Relaxed structures from a DFT study of these cases:
- C on O's site with added H near the interface of amorphous Al2O3 on amorphous InGa3Zn2O8
- C on O's site near the interface of amorphous Al2O3 on amorphous InGa3Zn2O8

They can include metastable forms and reference structures, such as a clean host or a free molecule. Learned potentials proposed many of the starting structures, and made any amorphous part.

A periodic cell (Al52CGa30HIn10O157Zn20, charge +7), relaxed in r2SCAN:
271
Lattice="11 0 0 0 11 0 0 0 25.3497" pbc="T T T"
O 7.847 9.388 0.162
Ga 8.264 4.036 0.336
O 5.446 7.131 0.337
O 0.274 9.885 0.307
In 2.503 3.857 0.516
Zn 7.469 0.291 0.648
Zn 3.611 0.616 0.643
Ga 5.493 5.244 0.933
Ga 9.553 9.11 0.908
Ga 3.38 7.31 0.982
O 8.889 5.585 1.118
O 5.898 3.225 1.202
O 3.648 5.441 1.214
O 1.481 7.709 1.187
In 10.951 6.208 1.256
O 8.932 2.909 1.643
O 3.035 2.225 1.688
Zn 10.872 2.861 1.734
O 0.363 0.996 1.788
O 3.241 10.116 1.77
Zn 1.413 9.63 1.928
O 8.939 10.567 2.115
O 6.204 0.373 2.15
O 0.743 4.469 2.333
O 9.822 7.823 2.313
Ga 5.976 2.103 2.623
Zn 8.243 6.477 2.735
O 3.931 7.803 2.737
O 5.972 5.563 2.751
O 7.146 8.058 2.904
Ga 10.254 0.374 3.131
Zn 8.592 3.72 3.312
Ga 5.587 7.31 3.386
In 7.234 10.038 3.413
Ga 2.765 1.988 3.463
Ga 3.831 9.928 3.472
O 0.318 9.827 3.615
Zn 4.688 4.61 3.813
O 4.586 2.582 3.86
O 0.856 6.738 3.894
O 7.181 2.475 3.993
Ga 10.614 8.093 3.967
Ga 1.207 4.846 4.075
O 2.831 0.362 4.228
Zn 2.712 7.167 4.191
O 9.94 1.845 4.265
O 8.667 5.322 4.288
O 5.394 9.813 4.422
O 1.701 2.971 4.575
O 3.069 5.264 4.697
O 8.526 10.695 4.947
O 2.931 8.884 5.015
Zn 1.544 10.271 5.111
Ga 8.262 1.54 5.198
O 5.257 7.263 5.214
Ga 5.46 2.515 5.535
O 5.826 4.335 5.595
O 9.944 8.036 5.665
Zn 10.68 2.914 5.762
O 0.461 4.727 5.832
Ga 4.585 8.865 5.956
In 7.721 5.076 6.141
O 6.638 1.275 6.264
Zn 4.71 5.871 6.351
O 8.713 2.959 6.462
In 2.381 3.866 6.487
Zn 10.611 6.328 6.528
In 8.982 9.582 6.678
O 0.52 10.331 6.719
O 4.023 2.495 6.756
O 4.442 10.451 7.004
O 6.985 9.172 7.265
O 0.853 2.457 7.409
Ga 6.211 10.829 7.382
Zn 1.613 0.674 7.514
O 9.025 5.843 7.516
O 1.015 7.091 7.635
O 6.193 5.973 7.722
O 3.511 5.151 7.756
O 4.117 8.027 7.776
Ga 0.695 8.835 7.832
O 8.781 0.278 8.049
In 7.944 2.173 8.295
Ga 4.385 1.902 8.449
Zn 2.692 6.809 8.507
O 9.96 9.022 8.644
Ga 3.756 9.759 8.665
O 3.026 0.755 8.842
O 6.055 1.15 8.778
In 6.088 7.821 8.789
Ga 5.142 4.891 8.876
O 1.951 9.439 8.988
Ga 0.167 2.659 9.131
O 6.929 3.943 9.139
Zn 8.844 5.053 9.194
O 9.443 3.17 9.563
O 4.348 3.307 9.665
O 5.335 9.649 9.654
Ga 9.528 10.806 9.725
O 1.347 3.899 9.84
O 0.053 0.92 9.88
Ga 9.391 7.949 10.041
H 6.879 3.7 10.082
O 4.903 6.269 10.104
O 7.598 7.656 10.244
Zn 1.753 0.071 10.264
Zn 6.268 0.103 10.54
O 9.804 6.222 10.541
O 8.177 0.778 10.684
Ga 2.86 3.268 10.732
O 2.1 6.866 10.655
In 0.587 5.377 11.18
O 9.834 9.439 11.163
O 2.855 9.923 11.306
O 2.393 1.686 11.523
Ga 3.805 6.252 11.533
In 9.181 2.269 11.739
O 7.269 4.454 11.708
Ga 2.122 8.396 11.796
Zn 7.654 6.628 11.852
O 3.081 4.598 12.011
O 5.422 0.745 12.174
O 10.676 3.626 12.173
C 6.235 4.566 12.43
Zn 3.69 0.124 12.509
O 5.87 5.824 12.707
O 3.495 7.565 12.811
Ga 1.197 1.471 12.916
O 5.578 3.62 12.965
O 0.708 8.376 13.031
Ga 10 9.16 12.981
O 10.412 1.014 13.085
O 0.653 5.703 13.305
O 8.529 7.868 13.278
O 7.902 2.409 13.481
Ga 6.446 1.249 13.56
O 2.107 0.088 13.692
Zn 3.705 4.011 13.737
Al 0.267 4.075 13.802
O 1.589 2.9 14.017
Al 0.889 7.11 14.283
Ga 7.255 8.859 14.295
O 7.034 10.614 14.327
O 7.742 5.429 14.396
Al 3.853 7.676 14.581
O 5.742 7.787 14.571
Al 8.207 3.669 14.683
Al 6.008 6.008 14.691
O 9.901 9.912 14.718
O 4.263 5.726 14.79
Ga 10.028 0.792 14.925
O 9.927 3.891 14.92
O 3.667 9.433 15.146
Al 8.847 6.71 15.219
O 5.628 1.46 15.275
O 2.298 6.995 15.271
O 10.505 7.391 15.343
Al 2.313 10.584 15.332
O 3.469 3.549 15.672
O 8.494 1.009 15.879
Al 1.695 2.65 15.878
O 1.154 4.52 15.877
O 7.96 8.107 15.88
Al 2.863 5.376 15.971
Al 6.83 0.307 16.116
O 2.817 1.154 16.104
O 0.186 1.654 16.074
Al 4.345 2.129 16.232
Al 10.491 8.999 16.177
O 1.104 9.685 16.238
O 7.577 3.387 16.319
O 6.358 6.039 16.492
Al 10.507 4.538 16.593
O 9.098 5.643 16.645
Al 6.376 7.853 16.843
Al 4.339 9.457 16.796
O 6.051 9.802 16.765
Al 7.517 4.923 17.11
O 4.468 7.729 17.062
Al 8.477 1.997 17.376
O 3.001 5.478 17.73
O 6.909 1.23 17.756
O 1.685 2.775 17.833
O 9.827 3.313 17.843
O 3.206 10.291 17.764
O 4.379 1.966 17.982
O 10.371 9.007 18.042
Al 1.542 9.569 18.087
O 1.691 7.802 18.23
O 9.511 0.87 18.349
Al 2.787 1.067 18.253
Al 0.051 1.816 18.297
O 0.212 5.365 18.256
O 1.05 0.271 18.419
Al 1.791 4.456 18.527
Al 3.4 7.179 18.46
O 6.946 8.002 18.487
O 7.727 4.862 18.835
Al 10.998 7.3 18.902
Al 5.735 1.486 19.033
Al 9.57 4.899 19.066
O 9.298 6.734 19.242
Al 9.528 10.314 19.191
Al 7.555 6.659 19.413
O 4.549 8.703 19.529
Al 6.282 9.375 19.512
O 5.439 10.964 19.832
O 7.968 10.033 19.915
O 2.911 0.826 20.011
O 0.433 1.982 20.087
O 3.587 6.525 20.082
Al 1.128 0.23 20.348
O 6.335 2.668 20.282
O 1.944 4.266 20.274
O 6.101 6.137 20.251
O 1.992 9.529 20.251
Al 3.768 10.243 20.499
O 0.464 7.198 20.591
O 10.496 10.377 20.637
O 9.943 4.577 20.701
Al 6.102 4.451 20.798
Al 4.962 7.467 20.957
Al 3.02 5.36 21.187
O 6.454 8.556 21.185
Al 1.271 2.9 21.291
O 4.44 4.345 21.522
Al 1.783 8.103 21.529
Al 0.214 5.716 21.654
Al 7.737 9.655 21.672
Al 6.937 1.819 21.786
O 3.581 8.406 21.899
O 1.081 0.392 22.137
O 8.566 2.393 22.128
O 7.312 4.776 22.108
Al 9.053 4.254 22.23
O 1.905 6.21 22.225
O 4.006 10.951 22.32
O 6.935 0.113 22.389
O 2.646 2.43 22.377
O 0.408 3.915 22.465
Al 10.691 10.236 22.484
O 9.145 9.118 22.604
O 9.81 6.005 22.74
Al 4.159 3.177 22.799
O 5.129 6.624 22.78
O 5.748 2.433 22.916
Al 2.545 0.724 22.967
O 0.834 8.841 22.96
Al 6.598 5.829 23.38
Al 5.412 10.851 23.396
Al 9.302 7.521 23.485
Al 4.22 7.998 23.492
Al 8.994 1.863 23.773
O 10.163 0.557 23.922
O 7.607 7.177 23.909
O 5.497 9.175 23.962
O 9.381 3.687 24.101
Al 0.172 3.955 24.181
O 4.127 3.454 24.517
O 2.181 0.449 24.637
O 2.906 8.021 24.625
Al 1.076 8.407 24.748
Al 5.793 2.555 24.816
O 6.643 4.675 24.782
O 5.195 0.818 24.865
O 7.601 1.885 24.85
O 10.304 7.728 24.933
O 0.996 5.193 25.046
Al 6.637 8.249 24.979
O 0.648 2.579 25.149
Al 0.525 0.714 25.281

A periodic cell (Al52CGa30HIn10O157Zn20, charge +5), relaxed in r2SCAN:
271
Lattice="11 0 0 0 11 0 0 0 25.3497" pbc="T T T"
O 7.851 9.367 0.194
O 0.269 9.871 0.335
Ga 8.274 4.033 0.354
O 5.44 7.136 0.37
In 2.494 3.847 0.54
Zn 7.528 0.281 0.668
Zn 3.604 0.589 0.659
Ga 5.485 5.23 0.949
Ga 9.559 9.077 0.936
Ga 3.384 7.312 1.014
O 5.896 3.194 1.212
O 3.643 5.437 1.224
O 8.924 5.558 1.151
O 1.483 7.705 1.206
In 10.975 6.188 1.278
O 8.936 2.869 1.628
O 3.031 2.199 1.688
Zn 10.877 2.835 1.739
O 0.356 0.973 1.816
O 3.267 10.053 1.75
Zn 1.42 9.649 1.948
O 6.23 0.339 2.143
O 8.962 10.55 2.126
O 0.781 4.43 2.321
O 9.844 7.798 2.339
Ga 6.01 2.068 2.628
O 5.981 5.544 2.76
Zn 8.272 6.428 2.782
O 3.942 7.777 2.775
O 7.184 8.018 2.929
Ga 10.258 0.344 3.189
Zn 8.65 3.629 3.34
Ga 5.612 7.293 3.41
In 7.264 10.01 3.421
Ga 2.8 1.957 3.47
Ga 3.848 9.848 3.464
O 0.356 9.809 3.642
O 4.619 2.542 3.857
Zn 4.742 4.572 3.858
O 0.914 6.696 3.859
O 7.221 2.414 3.992
Ga 10.679 8.056 3.972
Ga 1.251 4.798 4.072
O 2.866 0.308 4.187
O 9.941 1.855 4.29
O 8.697 5.244 4.297
Zn 2.754 7.125 4.28
O 5.425 9.722 4.388
O 1.734 2.938 4.57
O 3.101 5.217 4.71
O 8.625 10.655 4.913
O 2.973 8.858 5.059
O 5.269 7.206 5.234
Zn 1.604 10.27 5.154
Ga 8.266 1.485 5.254
Ga 5.486 2.438 5.541
O 5.872 4.266 5.598
O 9.988 7.963 5.648
Zn 10.688 2.895 5.804
O 0.487 4.696 5.817
Ga 4.657 8.835 5.982
O 6.624 1.133 6.181
In 7.77 4.995 6.165
Zn 4.779 5.813 6.398
O 8.696 2.887 6.533
In 2.413 3.855 6.513
Zn 10.665 6.288 6.568
O 4.038 2.468 6.73
In 9.03 9.514 6.656
O 0.511 10.279 6.706
O 4.528 10.421 7.003
O 7.028 9.084 7.212
O 0.894 2.461 7.392
O 9.082 5.774 7.51
Ga 6.305 10.771 7.459
O 1.151 7.043 7.574
Zn 1.492 0.62 7.658
O 6.268 5.883 7.739
O 3.582 5.12 7.783
O 4.205 7.995 7.812
Ga 0.741 8.765 7.812
O 8.711 0.22 8.027
Ga 4.397 1.878 8.417
In 8.004 2.192 8.459
Zn 2.786 6.781 8.581
O 9.988 8.928 8.553
O 6.097 1.198 8.74
Ga 3.82 9.747 8.655
O 3.078 0.707 8.831
In 6.17 7.765 8.802
O 1.998 9.426 8.936
Ga 5.238 4.851 8.954
Ga 0.263 2.727 9.138
Zn 8.83 5.167 9.271
O 7.03 4.011 9.389
O 9.552 3.243 9.542
O 5.496 9.692 9.549
O 0.176 0.877 9.629
O 4.423 3.265 9.652
Ga 9.573 10.864 9.672
O 1.521 3.924 9.752
Ga 9.424 7.942 10.024
O 4.995 6.266 10.131
O 7.69 7.358 10.215
Zn 1.816 0.028 10.277
H 6.992 3.854 10.363
O 10.028 6.269 10.446
Zn 6.33 0.167 10.524
O 8.234 0.962 10.554
Ga 2.962 3.268 10.749
O 2.292 6.866 10.65
O 9.876 9.518 11.011
In 0.776 5.429 11.093
O 2.964 9.867 11.254
O 2.414 1.677 11.469
In 9.122 2.508 11.72
Ga 4.071 6.174 11.683
Ga 2.253 8.344 11.819
O 10.87 3.644 11.981
O 7.578 4.228 12.046
O 3.146 4.588 12.041
Zn 7.65 6.497 12.009
O 5.464 0.614 12.16
Zn 3.701 0.123 12.477
Ga 1.172 1.538 12.842
O 5.898 5.601 12.812
Ga 9.998 9.264 12.843
O 10.392 1.097 12.876
O 5.545 3.253 12.877
O 3.633 7.558 12.869
C 6.489 4.233 13.042
O 8.407 8.19 12.973
O 0.734 8.451 12.96
O 0.73 5.794 13.23
O 2.096 0.129 13.598
Ga 6.316 1.369 13.569
Al 0.289 4.164 13.628
O 8.075 2.131 13.678
Zn 3.865 3.979 13.75
O 1.554 2.947 13.962
Al 0.849 7.194 14.247
Ga 7.343 8.962 14.261
Al 8.017 3.908 14.352
O 7.92 5.864 14.372
O 6.817 10.656 14.406
O 9.78 4.079 14.489
O 9.736 10.095 14.493
Ga 9.593 1.047 14.63
Al 6.092 6.033 14.654
Al 3.881 7.66 14.684
O 5.821 7.851 14.75
O 4.305 5.752 14.866
O 2.257 6.999 15.242
O 3.586 9.447 15.166
Al 2.23 10.604 15.235
O 5.51 1.528 15.319
O 10.474 7.564 15.279
Al 8.941 6.749 15.494
O 3.353 3.587 15.668
O 10.782 2.109 15.839
Al 1.547 2.713 15.811
O 0.987 4.507 15.888
Al 2.769 5.378 15.936
O 8.114 8.297 15.94
O 2.607 1.203 16.043
Al 10.177 9.206 16.032
Al 6.7 0.338 16.142
O 8.46 0.743 16.072
O 0.88 9.836 16.064
Al 4.175 2.142 16.224
O 7.806 3.404 16.152
Al 10.255 3.997 16.238
O 6.489 6.064 16.477
O 9.245 5.501 16.708
Al 6.339 7.911 16.755
Al 4.229 9.486 16.838
O 5.936 9.869 16.885
O 4.39 7.742 17.02
Al 7.578 4.865 17.072
Al 8.446 1.946 17.388
O 6.798 1.397 17.747
O 2.914 5.514 17.693
O 3.003 10.325 17.689
O 1.537 2.764 17.848
Al 1.271 9.645 17.835
O 9.802 3.321 17.932
O 4.234 1.953 17.968
O 10.313 9.163 17.956
O 1.621 7.94 18.233
Al 2.634 1.087 18.256
Al 3.305 7.219 18.425
O 6.843 8.008 18.441
O 0.914 0.312 18.451
O 9.421 0.95 18.511
Al 10.936 1.907 18.537
Al 1.716 4.481 18.509
O 0.284 5.507 18.514
O 7.713 4.881 18.798
Al 0.008 7.298 18.935
Al 5.625 1.548 19.028
Al 9.6 4.989 18.957
O 9.245 6.832 19.161
Al 9.491 10.329 19.208
Al 7.506 6.664 19.332
O 4.467 8.754 19.507
Al 6.217 9.404 19.46
O 5.383 0.006 19.811
O 7.92 10.017 19.893
O 2.837 0.848 20.006
O 3.567 6.524 20.027
O 0.383 1.967 20.235
O 1.999 4.181 20.248
O 6.266 2.697 20.296
O 6.094 6.157 20.261
Al 1.094 0.188 20.414
O 2.001 9.572 20.465
Al 3.718 10.282 20.491
O 9.879 4.663 20.654
O 0.379 7.319 20.655
O 10.449 10.366 20.673
Al 6.083 4.48 20.823
Al 4.921 7.482 20.934
Al 2.993 5.355 21.131
O 6.371 8.598 21.163
Al 1.295 2.914 21.339
O 4.418 4.371 21.542
Al 0.141 5.765 21.607
Al 1.761 8.127 21.588
Al 7.692 9.648 21.65
Al 6.903 1.829 21.779
O 3.574 8.3 21.949
O 8.545 2.382 22.12
O 7.31 4.761 22.123
O 1.033 0.397 22.206
Al 9.063 4.242 22.197
O 1.851 6.171 22.164
O 3.974 10.929 22.32
O 6.898 0.116 22.372
O 2.641 2.427 22.437
O 0.328 3.906 22.445
Al 10.652 10.224 22.521
O 9.094 9.114 22.616
Al 4.15 3.208 22.827
O 9.79 6.005 22.762
O 5.163 6.585 22.828
O 5.734 2.45 22.928
Al 2.522 0.706 22.997
O 0.799 8.835 23.022
Al 6.628 5.81 23.406
Al 5.388 10.826 23.389
Al 9.297 7.523 23.505
Al 4.239 7.938 23.526
Al 8.968 1.857 23.772
O 7.614 7.166 23.949
O 10.117 0.537 23.964
O 5.497 9.157 23.973
O 9.361 3.671 24.11
Al 0.153 3.946 24.175
O 4.132 3.471 24.547
O 2.907 7.992 24.644
O 2.163 0.427 24.668
O 5.152 0.806 24.845
O 7.576 1.85 24.846
Al 5.78 2.525 24.83
O 6.661 4.677 24.821
Al 1.075 8.397 24.785
O 0.992 5.176 25.042
O 10.296 7.714 24.961
Al 6.636 8.241 25
O 0.633 2.564 25.148
Al 0.504 0.699 25.301

A periodic cell (Al52CGa30HIn10O157Zn20, charge +5), relaxed in r2SCAN:
271
Lattice="11 0 0 0 11 0 0 0 25.3497" pbc="T T T"
O 7.83 9.386 0.203
O 0.266 9.887 0.305
Ga 8.266 4.039 0.359
O 5.445 7.14 0.408
In 2.482 3.876 0.54
Zn 7.502 0.305 0.657
Zn 3.619 0.625 0.685
Ga 9.554 9.101 0.918
Ga 5.482 5.237 0.97
Ga 3.397 7.327 1.006
O 5.897 3.223 1.224
O 3.639 5.453 1.243
O 8.915 5.564 1.169
O 1.489 7.722 1.194
In 10.967 6.211 1.273
O 3.044 2.238 1.694
O 8.93 2.893 1.651
Zn 10.868 2.861 1.73
O 3.277 10.072 1.747
O 0.359 0.999 1.791
Zn 1.43 9.664 1.911
O 6.217 0.383 2.15
O 8.957 10.575 2.106
O 0.78 4.453 2.311
O 9.835 7.821 2.323
Ga 6.015 2.111 2.648
O 5.991 5.565 2.779
Zn 8.273 6.448 2.798
O 3.945 7.801 2.776
O 7.188 8.037 2.953
Ga 10.258 0.37 3.152
Zn 8.644 3.686 3.349
Ga 5.611 7.315 3.417
In 7.252 10.037 3.392
Ga 2.819 2.003 3.473
Ga 3.859 9.869 3.459
O 0.355 9.834 3.601
O 0.919 6.728 3.838
O 4.628 2.602 3.879
Zn 4.752 4.629 3.897
Ga 10.683 8.085 3.944
O 7.222 2.465 4.01
Ga 1.252 4.833 4.059
O 2.905 0.351 4.175
O 9.952 1.858 4.268
O 8.701 5.284 4.337
Zn 2.759 7.154 4.283
O 5.429 9.748 4.399
O 1.734 2.965 4.567
O 3.09 5.244 4.713
O 8.58 10.69 4.893
O 2.964 8.892 5.054
Zn 1.607 10.323 5.085
O 5.232 7.227 5.236
Ga 8.285 1.526 5.25
Ga 5.492 2.506 5.562
O 5.893 4.325 5.65
O 9.975 7.992 5.613
Zn 10.72 2.914 5.752
O 0.486 4.73 5.798
Ga 4.645 8.858 5.99
O 6.637 1.217 6.212
In 7.807 5.007 6.23
O 8.746 2.92 6.51
In 2.442 3.908 6.494
Zn 4.824 5.869 6.469
Zn 10.623 6.301 6.532
In 8.932 9.508 6.589
O 0.521 10.371 6.63
O 4.047 2.495 6.751
O 4.493 10.44 7.009
O 6.953 9.122 7.218
O 0.929 2.508 7.345
Ga 6.27 10.824 7.408
Zn 1.574 0.675 7.54
O 1.118 7.086 7.495
O 9.108 5.805 7.596
Ga 0.738 8.825 7.669
O 3.61 5.13 7.811
O 6.282 6.004 7.802
O 4.168 8.014 7.825
O 8.686 0.259 7.948
In 7.932 2.229 8.427
O 9.968 8.93 8.396
Ga 4.4 1.914 8.453
Zn 2.737 6.784 8.456
Ga 3.773 9.773 8.665
O 3.054 0.75 8.809
O 6.06 1.142 8.773
In 6.126 7.817 8.877
O 1.944 9.464 8.856
Ga 0.228 2.767 9.043
Ga 5.359 4.824 9.007
O 7.023 3.947 9.247
Zn 8.642 5.095 9.304
Ga 9.598 10.826 9.529
O 0.119 0.953 9.581
O 9.533 3.214 9.557
O 4.391 3.28 9.699
O 1.459 3.963 9.748
O 5.374 9.648 9.652
Ga 9.484 7.981 9.897
Zn 1.724 0.101 10.187
O 7.715 7.625 10.249
O 5.068 6.203 10.277
Zn 6.356 0.071 10.521
O 8.244 0.803 10.539
O 9.828 6.287 10.602
O 2.139 6.892 10.594
Ga 2.897 3.288 10.745
O 10.168 9.52 10.82
In 0.624 5.397 11.074
O 2.858 9.949 11.149
H 5.972 4.498 11.436
O 2.426 1.682 11.482
Ga 3.777 6.304 11.534
In 9.297 2.229 11.608
Ga 2.091 8.461 11.716
O 10.857 3.523 11.977
O 3.139 4.614 12.026
Zn 8.183 7.033 12.071
O 5.482 0.559 12.169
C 6.388 3.872 12.226
Zn 3.699 0.084 12.408
O 7.638 3.959 12.454
O 10.493 0.742 12.705
O 3.528 7.737 12.702
Ga 10.158 9.712 12.723
O 8.458 8.849 12.766
Ga 1.222 1.417 12.862
O 5.624 3.142 12.914
O 0.695 8.485 12.943
O 0.626 5.744 13.2
O 2.169 0.045 13.639
Al 0.222 4.093 13.623
Ga 6.321 1.078 13.663
O 8.14 1.781 13.706
Zn 4.004 4.201 13.724
O 1.43 2.833 13.994
O 4.756 5.958 14.033
O 7.967 6.489 13.965
Al 0.877 7.18 14.177
Ga 7.49 8.963 14.299
Al 8.006 3.455 14.377
O 9.679 3.959 14.388
Al 4.007 7.634 14.455
O 9.886 10.099 14.57
O 6.758 10.566 14.587
Al 6.342 6.122 14.75
Ga 9.52 0.874 14.825
O 5.902 7.976 14.865
O 2.405 6.743 15.037
O 6.707 4.395 15.076
O 3.563 9.309 15.195
O 10.583 7.505 15.32
Al 2.272 10.543 15.306
O 5.527 1.532 15.36
Al 8.978 6.771 15.451
O 3.437 3.756 15.551
O 10.708 1.961 15.848
Al 1.412 2.576 15.811
O 0.841 4.361 15.861
O 2.634 1.245 15.997
Al 2.424 5.237 15.978
O 8.319 8.408 15.971
Al 10.196 9.149 16.085
O 0.904 9.805 16.147
Al 4.167 2.243 16.184
Al 10.05 3.791 16.209
Al 6.65 0.303 16.283
O 8.448 0.463 16.29
O 8.27 3.066 16.257
O 9.198 5.383 16.478
O 6.775 6.315 16.523
Al 7.509 4.694 16.765
Al 6.409 8.046 16.799
Al 4.191 9.356 16.881
O 5.865 9.864 16.993
O 4.414 7.635 17.111
Al 8.476 1.784 17.521
O 3.002 10.336 17.634
O 2.805 5.403 17.67
O 6.774 1.411 17.808
O 1.54 2.707 17.836
O 4.223 2.005 17.939
Al 1.297 9.611 17.923
O 9.925 3.275 18.038
O 10.36 9.093 18.062
O 1.626 7.868 18.187
Al 2.657 1.079 18.259
Al 3.239 7.068 18.349
O 0.937 0.301 18.491
O 7.669 4.768 18.547
O 0.252 5.484 18.508
O 6.886 8.097 18.487
Al 10.957 1.873 18.63
Al 1.623 4.401 18.553
O 9.459 0.898 18.657
Al 9.551 4.909 18.905
Al 10.937 7.276 18.881
O 9.186 6.734 19.006
Al 5.581 1.599 19.061
Al 7.44 6.546 19.069
Al 9.518 10.256 19.297
Al 6.247 9.447 19.529
O 4.513 8.831 19.558
O 5.428 0.071 19.886
O 2.881 0.834 20.007
O 3.584 6.516 19.975
O 7.943 10.028 19.986
O 6.108 6.139 20.168
O 0.431 1.944 20.305
O 6.237 2.739 20.317
O 2.001 4.162 20.261
Al 1.129 0.174 20.448
O 2.003 9.552 20.394
Al 3.751 10.275 20.517
O 9.813 4.673 20.638
O 0.295 7.343 20.609
O 10.489 10.349 20.734
Al 6.053 4.506 20.837
Al 4.932 7.51 20.878
Al 2.98 5.381 21.106
O 6.345 8.625 21.24
Al 1.31 2.929 21.388
Al 1.722 8.122 21.542
O 4.39 4.402 21.556
Al 0.08 5.787 21.559
Al 7.681 9.642 21.723
Al 6.875 1.828 21.777
O 3.544 8.286 21.913
O 8.515 2.403 22.118
O 7.276 4.785 22.132
O 1.804 6.203 22.089
O 1.084 0.349 22.241
Al 9.018 4.261 22.19
O 3.984 10.917 22.348
O 6.91 0.132 22.434
O 0.321 3.939 22.436
O 2.65 2.43 22.466
Al 10.664 10.221 22.556
O 9.097 9.126 22.67
Al 4.147 3.238 22.843
O 9.767 6.012 22.757
O 5.155 6.594 22.824
O 5.721 2.466 22.937
Al 2.551 0.711 23.032
O 0.795 8.81 23.011
Al 6.613 5.829 23.419
Al 5.395 10.831 23.421
Al 9.286 7.524 23.517
Al 4.225 7.957 23.486
Al 8.956 1.877 23.761
O 10.123 0.571 23.955
O 7.605 7.176 23.973
O 5.475 9.16 23.999
O 9.35 3.691 24.105
Al 0.138 3.985 24.165
O 4.13 3.5 24.561
O 2.912 7.988 24.629
O 2.179 0.459 24.7
Al 5.782 2.557 24.836
O 6.652 4.686 24.827
Al 1.08 8.389 24.772
O 5.167 0.828 24.866
O 7.58 1.889 24.861
O 0.987 5.211 25.03
O 10.292 7.718 24.967
Al 6.62 8.247 25.018
O 0.633 2.602 25.136
Al 0.506 0.729 25.29
